Computed values

SrTiSb2O8 [C2/c]; mBEEF (remark: doubtful: it includes the strain energy of another functional's geometry); heat of formation -2.20 eV per atom